DFT (r2SCAN) gives Sr2HgO3 (Amm2) (metal: Li) an onset voltage of reduction relative to lithium of 2.25 V and a Li capacity of the first reduction step of 126 mAh/g.
r2SCAN+rVV10 gives K2PbCl6 (P21/c) (metal: Li) an onset voltage of reduction relative to lithium of 3.87 V and a Li capacity of the first reduction step of 108 mAh/g.
DFT (r2SCAN) predicts that Li3MgNi4O8 (R-3m) (metal: Li) has an onset voltage of reduction relative to lithium of 2.20 V, a Li capacity of the first reduction step of 110 mAh/g, a V$_{ox}$ vs. Li of 3.01 V and a Li capacity of the first oxidation step of 53 mAh/g.
r2SCAN+U predicts that LiMn$_2$AsO$_6$ (R3) (metal: Li) has an onset voltage of reduction relative to lithium of 3.56 V, a Li capacity of the first reduction step of 47 mAh/g, a V$_{ox}$ vs. Li of 3.60 V and a Li capacity of the first oxidation step of 47 mAh/g.
DFT (r2SCAN) gives LiAlO$_2$ (C2/m) (metal: Li) an onset voltage of reduction relative to lithium of 0.16 V, a Li capacity of the first reduction step of 915 mAh/g, a V$_{ox}$ vs. Li of 3.52 V and a Li capacity of the first oxidation step of 325 mAh/g.